Calculated properties

rhombohedral ordered CdSe0.5Te0.5 [R3m, rhombohedral], Sb_Cd (next to 3 Se and 1 Te), substitution level 1/14 by r²SCAN (remark: doubtful: it includes the strain energy of another functional's geometry) => ΔE_sub 2.6 eV
rhodplumsite (Rh3Pb2S2), P_S, substitution level 1/8 by PET-OMAD-S (machine-learned potential) => ΔE_sub 0.5 eV